Computed values

When a C atom (bonded to 2 H and 2 C; one of 2 alike) of intact adsorbed Ru(EtCp)2 on bare Ru(0001) slab (coverage = 0.99/nm2) is calculated with r2SCAN on r2SCAN+rVV10 geometries (remark: at best metastable, as a reacted form is lower), the Bader effective charge of carbon in the ground state is 0.10 e, the final-state partial charge on C from Bader analysis, including the charge of the core hole is -1.08 e, the Bader electrons gained by the adsorbate upon core-hole creation (overestimates the charge transfer) is 0.51 and the initial-state C 1s CLS range over like atoms (max − min) is 0.10 eV.
When S substituting for Si at the (211) twin boundary in C11b MoSi2 (substitutional at the most compressed Si site, one solute per 0.85 nm²) is calculated with r2SCAN (remark: not checked against measurements), the solute binding energy relative to a substitutional site in bulk MoSi2, negative if bound is -0.76 eV.
We ran HSE06 on r2SCAN geometries on a Ga atom (bonded to 5 O at 1.85 to 2.06 Å) in amorphous indium gallium zinc oxide with an atomic ratio of In:Ga:Zn = 3:1:2 (defect-free, melt-quenched sample 7) (remark: such values missed their lab check; a learned potential made the glass) and found that its C_Q (e²qQ/h) of ⁷¹Ga is -11.8 MHz.
When the fcc Ir(111) / L10 TiAl(101) junction (layers bottom-up, 4:2 surface cells, max. strain 2.5%, close-packed directions parallel) is calculated with PBEsol + Landauer transport (remark: the same calculation in r2SCAN missed its lab check on sharp joins of pure metals; an idealized interface; its magnetic state is unsure), the specific resistance, ↑ spin channel only is 2.25 fΩ m² and the RA_↓ is 2.25 fΩ m².
We ran rev-vdW-DF2 on the reaction 2 Rh(CH2CHCH2)(CO)2(g) + 9 AlH(CH3)2(g) → Rh2Al9(s) + 3 C2H2(g) + 4 CO(g) + 2 H2(g) + 9 CH3(g) + 9 CH4(g) (remark: this method missed its lab check, putting depositions too far uphill) and found that its reaction energy without zero-point or thermal corrections is 9.68 eV, its reaction Gibbs energy at 200 °C with all gaseous species at partial pressures of 1 bar is 0.86 eV, its reaction Gibbs energy at 300 °C with all gaseous species at partial pressures of 1 bar is -0.86 eV and its reaction Gibbs energy at 400 °C with all gaseous species at partial pressures of 1 bar is -2.53 eV.
We ran HSE06 on the F-F pair (F(i)–F(i)) in indium gallium zinc oxide (P2/m, no. 10) (Ga and Zn ordered in rows, charge -1, spin 1/2, about Cs symmetry, nucleus: In with 6 O at 2.15 to 2.24 Å, 4.58 Å from the atom with the most spin, mean of 2 alike) (remark: this charge is never the stable one; the isotropic part lacks core polarization) and found that its indium-115 isotropic HFC constant is -11.5 MHz and its anisotropic ¹¹⁵In hyperfine interaction constant b (A∥ = a + 2b) is 1.76 MHz.
We ran transition-state theory on r2SCAN+rVV10 on the etch step (*O)2(*SiF)SiF + HF(g) → (*O)2SiF2 + *SiHF (HF breaking the Si-Si dimer bond; O inserted in two of its back bonds) on F-terminated Si(100)-(2×1) (one F per dimer atom) (lateral cell size: 1.18 nm²) (remark: this method missed its lab check on barriers) and found that its log10 of the forward rate per vacant site (s⁻¹) from the gas at a reactant partial pressure of 1 Torr and 25 °C is -16.9, its log10 of the forward rate per vacant site (s⁻¹) from the gas at a reactant partial pressure of 1 Torr and 250 °C is -8.4, its log10 of the forward rate per vacant site (s⁻¹) from the gas at a reactant partial pressure of 1 Torr and 600 °C is -3.8, its base-10 logarithm of the first-order rate constant in s⁻¹ for reaction of the adsorbed reactant at 25 °C is -12.4, its base-10 logarithm of the first-order rate constant in s⁻¹ for reaction of the adsorbed reactant at 250 °C is -1.8 and its base-10 logarithm of the first-order rate constant in s⁻¹ for reaction of the adsorbed reactant at 600 °C is 3.9.
We ran r2SCAN+rVV10 on zinc blende AlN with Ca on 4.17% of the cation sites and O on 4.17% of the anion sites (stress-free, one quasi-random Al46Ca2N46O2 cell) (remark: not checked against measurements) and found that its a is 4.395 Å.
We ran HISS on substitutional Cl at the O site in a-InGaZnO with In:Ga:Zn = 1:3:2 (O site coordinated by one Ga (1.85 Å), two In (2.06, 2.12 Å) and one Zn (2.47 Å) in the pristine host, Fermi level at CBM, relative to ½Cl2 and ½O2) (remark: a learned potential made the glass; not checked against measurements; one site in one model) and found that its formation energy in charge state +1 is 3.15 eV.
When an intermediate of the gas-phase reaction C6H5NH2 + SiCl(OSiH3)3 → HCl + Si(OSiH3)3(NHC6H5) (singlet, whose only reacting bonds are the old H-N and the new Si-N; second reactant: a molecular model of a chloride; surface modeled: silica) is calculated with PBE0-D3(BJ)//ωB97X-D3(BJ) (remark: not checked against measurements), the relative enthalpy ΔH at 298 K (isolated reactants taken as zero) is 8.4 kJ mol⁻¹.
When an O atom (bonded to 2 In, 1 Ga and 1 Zn; 3.15 Å from the defect) at interstitial H (charge -1; as H on metal; nearest metals In at 1.8 Å, In at 2.0 Å, In at 3.0 Å, Ga at 3.0 Å and Zn at 3.2 Å) in amorphous indium gallium zinc oxide with an atomic ratio of In:Ga:Zn = 2:1:2 is calculated with r2SCAN (remark: not checked against measurements; a learned potential made the glass; usually not the lowest form at this charge; without the cell's charged background, about 0.2 eV higher per unit of positive charge; with the core hole its sign may differ), the initial-state contribution to the O 1s binding energy shift from the average over O atoms in the defect-free film is -0.34 eV and the change in the atom's initial-state O 1s binding energy on introducing the defect is -0.14 eV.
We ran HSE06 on r2SCAN geometries on 4H-SiC:As (P63mc, [As] = 1.0×10²¹ cm⁻³, 2.08% of C sites) (ordered neutral h-site dopants, 4 Si neighbors, undoped-host lattice (r2SCAN), site sym. 3m, w/o SOC) (remark: this method missed its lab check; another form is close in energy, and other methods may prefer it) and found that its calculated shift in bandgap energy from the undoped to the doped crystal (host-like band edges) is -0.139 eV.
When CHC(O)CCHCHC* → CCHCHCCO* + CH* on Rh(211) is calculated with RPBE//rev-vdW-DF2 (remark: not checked against measurements), the reaction energy with each species adsorbed separately is -0.41 eV.
We ran ωB97M-V/SMD//B3LYP-D4 on the second transition state in the aqueous cleavage of the Si-N bond of Si(OH)2-NH in the ring Si(OH)2NH(SiH2NH)3 (a cluster model of silicon nitride) by HF (3 further explicit waters, etchant at 1 mol/L, associative path; at this point: Si-N breaks) and found that its Wiberg bond index of the Si–N bond to the leaving group is 0.21, its central Si atomic charge (IAO) is 1.88 e and its IAO charge on the leaving N is -0.98 e.
We ran HSE06 on substitutional Cl at the O site in a-InGaZnO with In:Ga:Zn = 2:2:1 (at an O site originally bonded to In at 2.12 Å, Zn at 2.13 Å, In at 2.19 Å, In at 2.25 Å, Fermi level at the conduction band minimum, against ½Cl2 and ½O2) (remark: a learned potential made the glass; not checked against measurements; one site in one model) and found that its formation energy in charge state +1 is 1.33 eV.
We ran PBEsol on the (-113) twin boundary in monoclinic HfO2 (remark: not checked against measurements; may depend on the cell's size) and found that its work of separation, W_sep is 1.90 J/m².
We ran r2SCAN-D4//ωB97X-D3(BJ) on the gas-phase dissociation BH(OtBu) → BH + OtBu (remark: not checked against measurements) and found that its energy required to break the bond at T = 0 K is 5.48 eV.
We ran ωB97M-V//ωB97X-D3(BJ) on the gas-phase dissociative electron attachment e⁻ + InCl2(dmae) → InCl(dmae)⁻ + Cl (dmae: 2-dimethylaminoethoxo) (remark: not checked against measurements) and found that its thermochemical threshold at 0 K is 1.68 eV.
When an ordered monolayer of the phosphonic acid C6H7O3P (R-PO(OH)2 → RPO3H* + ½ H2, R = phenyl) on adsorbate-free W(110) surface (grafting density 3.54 molecules/nm², 1 per simulation cell) is calculated with rev-vdW-DF2, the average number of bonds to the surface is 2 per molecule and the average O–W bond length (molecule–surface) is 2.13 Å.
We ran r2SCAN + Boltzmann transport with a constant mean free path on B2 ScPt (r²SCAN geometry) (remark: this method missed its lab check; the lattice has imaginary phonons at 295 K in one or more functionals; the bands' parts of the mean Hall coefficient nearly cancel, so unequal scattering could change even its sign) and found that its ordinary low-field Hall coefficient RH at 295 K (negative for electrons) is -0.190 ×10⁻¹⁰ m³/C.
When BuNH2 adsorbed on hydroxylated monoclinic ZrO2(-111), with 4.5 bridging OH per nm² (coverage 0.75 per nm², intact) is calculated with rev-vdW-DF2//r2SCAN+rVV10 (remark: not checked against measurements; a bond of the surface opens), the E_ads (negative for stable adsorption) is -1.41 eV.
We ran r2SCAN on Al2O3 (R-3c) (corundum-type structure, in shear on (01-12) along [01-1-1], other stresses relaxed) and found that its min. phonon freq. (24.5% shear strain, small-supercell q-points, excl. Γ acoustic modes, imaginary if < 0) is 5.12 THz.
We ran ωB97M-V/SMD//B3LYP-D4 on the first transition state for In–O bond cleavage in In(OH)F(H2O)-OIn(OH)2(H2O) (In2O3 cluster model) by HCl in water (3 further explicit waters, etchant at 1 mol/L, its parts already together, a path on which the metal first binds the new group; at this point: In-Cl forms) and found that its Wiberg bond index of the In–O bond to the leaving group is 0.42, its central In atomic charge (IAO) is 1.64 e, its IAO charge on the leaving O is -0.90 e and its In-Cl Wiberg bond order (forming bond) is 0.15.
We ran PBE0-D3(BJ) on r2SCAN+rVV10 geometries on the reaction Si-N + HF → Si-F + H-N of one molecule with one Si-N bond in Si-rich a-SiN:H with 13 at.% H (Si52N56H16 model) (one Si–N bond (1.78 Å) chosen for a low-lying TS, with 3 N and 1 Si around the attacked Si and 3 Si around the leaving N, whose other bonds lie at 103° and 113° to it) (remark: the glass is a bond-switching model) and found that its calculated Eg(Γ) before the molecule arrives is 3.99 eV and its calculated supercell band gap at Γ with the unreacted molecule nearby is 4.00 eV.